Computed values

Task: estimate the GGA-PBE result for ordered AgIn0.5Al0.5O2 (P-1) (P-1 configuration).
Answer: formation energy -1.48 eV per atom

Q: What does GGA-PBE give for zinc-blende niobium nitride (F-43m)?
A: The formation energy is -0.71 eV per atom.
In experiments on NbN (phase not stated), the formation enthalpy is -236.4 kJ/mol (298.15 K).

Q: What does SevenNet-l3i5 (machine-learned potential) give for Sr5Ag4Al (P4/mmm)?
A: The formation energy is -0.25 eV per atom.

Task: estimate the LDA result for PbCdO2 (P4mm) (remark: doubtful: it includes the strain energy of another functional's geometry).
Answer: formation energy -1.06 eV per atom

Task: estimate the r²SCAN result for TaNbCN (P-6) (remark: doubtful: it includes the strain energy of another functional's geometry).
Answer: formation energy -0.85 eV per atom

Q: What does GGA-PBE give for BaCaSn2O6 (P4/mmm)?
A: The formation energy is -2.15 eV per atom.

Q: What does GGA-PBEsol give for BaSnHf2O6 (P4/mmm)?
A: The formation energy is -3.01 eV per atom.

Task: estimate the SCAN result for SnPbGe2 (R3m) (remark: doubtful: it includes the strain energy of another functional's geometry).
Answer: formation energy 0.13 eV per atom

Q: What does PET-OMat-S (machine-learned potential) give for Nb3Co3Ge2Si (P-62m)?
A: The formation energy is -0.47 eV per atom.

Q: What does MACE-MPA-0+D3(BJ) (machine-learned potential) give for LiBiZr2S6 (Pmm2)?
A: The formation energy is -1.13 eV per atom.

Q: What does SevenNet-l3i5 (machine-learned potential) give for Hf2Ta3C5 (R-3m)?
A: The formation energy is -0.82 eV per atom.

Task: estimate the SevenNet-0 (machine-learned potential) result for Si3GeSn2 (Imm2).
Answer: formation energy 0.11 eV per atom

Q: What does PBE+U give for AgCoNbO4 (P4322)?
A: The formation energy is -1.90 eV per atom.

Q: What does GGA-PBE give for CoPtCu2 (P2/m)?
A: The formation energy is -0.01 eV per atom.

Q: What does r²SCAN+D3(BJ) give for Ga4P3As (Cm)?
A: The formation energy is -0.50 eV per atom.

Task: estimate the GGA-PBE result for ordered NaLiS0.5Se0.5 (R3m).
Answer: formation energy -1.13 eV per atom

Q: What does GGA-PBE give for Ti3MoCo8 (R3m) (remark: doubtful: it includes the strain energy of another functional's geometry)?
A: The formation energy is -0.19 eV per atom.

Task: estimate the GGA-PBE result for B5NP4 (R3m).
Answer: formation energy -0.29 eV per atom

Q: What does LDA give for ordered Hf0.5Zr0.5O2 (I-4m2)?
A: The formation energy is -3.77 eV per atom.

Q: What does PET-OMat-S (machine-learned potential) give for ZrNiSi4 (R-3m)?
A: The formation energy is -0.40 eV per atom.

Task: estimate the GGA-PBE result for YScIn2N4 (P-1).
Answer: formation energy -0.72 eV per atom

Q: What does SevenNet-l3i5+D3(BJ) (machine-learned potential) give for ZnTlScO4 (R3m)?
A: The formation energy is -1.91 eV per atom.

Task: estimate the SevenNet-l3i5 (machine-learned potential) result for GeSb2Se2Te2 (R-3m).
Answer: formation energy -0.02 eV per atom

Task: estimate the RPBE result for a sheet of SbVSe4 (remark: doubtful: it includes the strain energy of another functional's geometry).
Answer: formation energy -0.36 eV per atom